Simulation summary

rVV10 run on Te2As2S (space group P-1) finished: lowest optical phonon frequency at Γ (imaginary shown as negative) = 42.53 1/cm
MEAM (force field) run on Cr8Co (space group I4/mmm) finished: lowest optical phonon frequency at Γ (imaginary shown as negative) = 86.95 1/cm